Crystal & Symmetry & System & Functional & Remark & Result \\
\hline
orthorhombic Cu$_2$Al$_4$AsPSe$_4$ & C222 & - & GGA-PBEsol & doubtful: it relaxed to a cell whose proportions differ from the given one's by over 8% & electron effective mass 0.18 m_0 \\
SrSiAs2 & I-42d & (110) surface, 10.1 Å film & HSE & - & mean nearest-neighbour (NN) spacing 2.492 Å; film thickness t from the outermost nuclear positions 8.925 Å; separation of the closest pair of atoms 2.207 Å \\